## Pt-Ag-Au compound PtAg6Au (#123)
DFT (r2SCAN) results
principal component of the electric field gradient at the gold site: -0.93 ×10²¹ V/m²
EFG asymmetry (Au): 0.00
magnitude of the Au quadrupole coupling constant: 12.3 MHz
position of the highest-frequency peak in the gold NQR spectrum: 6.17 MHz